First-principles data

Crystal & Space group & Case & Functional & Remark & Result \\
\hline
an O vacancy in amorphous In-Ga oxide (In:Ga = 3:1) & - & 180-atom sample no. 1 & DD-PBE0 + transition-state theory with r2SCAN prefactors & a learned potential made the glass; not checked against measurements & activation energy of the defect diffusion coefficient, charge +2, 100–400 °C 1.33 eV; log10 of the diffusion pre-exponential factor D_0 in cm²/s, charge state +2, 100 to 400 °C -2.1 \\
the aqueous oxidation of the Si-Sn bond of SiH2(OH)-SnH3 (a cluster model of SiGeSn) by peracetic acid & - & 3 further explicit waters, etchant at 1 mol/L, multistep oxidation & ωB97M-V/C-PCM//B3LYP-D4 & this method missed its lab check & G(reactant complex) − G(separated reactants) at 25 °C 19.1 kJ mol⁻¹; Gibbs energy change at 25 °C on going from the separated reactants to transition state 1 (Si-O formation accompanied by 2 H transfers) 77.4 kJ mol⁻¹; ΔG(separated reactants → intermediate adduct) at 25 °C 67.1 kJ mol⁻¹; free energy of the second transition state (formation of the Sn-O bond, cleavage of the Si-Sn and O-O bonds and hydrogen transfer) with respect to the isolated reactants at 25 °C 85.1 kJ mol⁻¹; Gibbs energy ΔG of the post-reactive complex relative to the reactants at infinite separation (25 °C) -436.4 kJ mol⁻¹ \\
polar orthorhombic (Pca21) ZrO2 with uncompensated vacancies on 1.56% of the O sites & - & (111) film at -2% biaxial strain, Zr32O63 cell, single domain, axis 1 the long one and 3 along the polarization as counted from fluorite & r2SCAN+rVV10 & not checked against measurements & elastic constant C11 420 GPa; elastic constant C22 391 GPa; elastic constant C33 347 GPa; elastic constant C23 126 GPa; elastic constant C13 130 GPa; elastic constant C12 179 GPa \\
hydroxylated anatase TiO2(001), with 4.7 terminal OH per nm², after adsorbing 1.6 HF per nm² & - & 1.28 nm² cell & r2SCAN+rVV10 & a rebuilt layer, which a real surface needn't reach & number of back bonds broken in the simulation cell 1 \\
gas-phase dissociative ionization e⁻ + MgCpH → MgCp⁺ + H + 2 e⁻ & - & - & B2GP-PLYP-D3(BJ)//ωB97X-D3(BJ) & not checked against measurements & thermochemical threshold at 0 K 9.51 eV \\
the aqueous oxidation of the Si-Ge bond of SiH(SiH3)2-GeH3 (a cluster model of SiGe) by H2O2 & - & 3 further explicit waters, etchant at 1 mol/L, multistep oxidation & B3LYP-D4/C-PCM & this method missed its lab check; ωB97M-V's barriers for Ge and SiGe are far above those from measured etch rates & ΔG at 25 °C from the lower to the upper of the two points defining the ωB97M-V barrier 136.7 kJ mol⁻¹ \\
2H-WS2 & P63/mmc & interstitial H next to interstitial H, 2H polytype, at the measured lattice, charge 0 & r2SCAN & - & avg. Bader charge (6 S sites, 2.4 Å from defect center) -0.68 e; avg. Bader charge (6 W sites, 3.6 Å from defect center) 1.36 e; avg. Bader charge (2 S sites, 3.9 Å from defect center) -0.68 e; avg. Bader charge (6 W sites, 4.8 Å from defect center) 1.36 e \\
amorphous In-Ga-Zn-O (In:Ga:Zn = 4:2:3) & - & O atom (bonded to 1 Ga and 2 Zn; 3.97 Å from the defect) at interstitial H (charge -1; as H on metal; nearest metals Zn at 1.8 Å, In at 1.9 Å, Zn at 3.0 Å, Zn at 3.1 Å and In at 3.2 Å) & HSE06 on r2SCAN geometries & such values missed their lab check; a learned potential made the glass; usually not the lowest form at this charge; the sign means little, as η is near 1 & nuclear quadrupole coupling constant C_Q of ¹⁷O -4.43 MHz \\